DFT results

- trigonal BiGaBa in P3m1: r2SCAN mean electron effective mass 0.28 electron masses
- tetragonal SnZnAgNaS4 in I-4: r2SCAN mean electron effective mass 0.23 electron masses
- rhombohedral La2Te3 in R-3c: PBEsol mean electron effective mass 0.90 electron masses
- cubic ZnRa2TeO6 in Fm-3m: r2SCAN mean electron effective mass 0.20 electron masses